Compound  Symmetry  Functional  Reflectance at 450 nm [%]  Reflectance at 550 nm [%]  Reflectance at 633 nm [%]  Reflectance at 650 nm [%]
beta-PbO2  P42/mnm  r2SCAN  19  19  20  20
SrAlSi  P63/mmc  r2SCAN  39  38  29  27
ordered Ta5Te0.5Se1.5  #99  r2SCAN+rVV10  42  49  52  53
MoAs  P-6m2  r2SCAN  51  46  47  49
Hf2Au2Al  #65  r2SCAN  48  51  51  52
MgZr2Ir3  #123  r2SCAN  48  51  57  57
Ba2CuGa  P21/m  r2SCAN  45  52  52  51
La3Ge2Si2  #12  r2SCAN  47  48  50  50
La2SnBi  #63  r2SCAN+rVV10  41  42  42  43
HfZr5Al2  Pbam  r2SCAN  59  58  53  54
LaMgPd2Ga  #119  r2SCAN  41  57  64  65
Sc2NbC2  #15  r2SCAN  35  37  38  39